First-principles data

Compound; System; Method; Remark; Binding energy (positive if bound) relative to interstitial H 6.8 Å into the 4H-SiC (Fermi level at the VBM of 4H-SiC) [eV]; Binding energy (positive if bound) relative to interstitial H 6.8 Å into the 4H-SiC (Fermi level at mid-gap of 4H-SiC) [eV]; Binding energy (positive if bound) relative to interstitial H 6.8 Å into the 4H-SiC (Fermi level at the CBM of 4H-SiC) [eV]
a Si dangling bond (backed by three C) with added H near the interface of SiO2 on 4H-SiC(11-20); 0.8 Å into the 4H-SiC from interface 1; HSE; "one site in one model; a lower structure may be missing; this method missed its lab check"; 0.62; 3.76; 2.39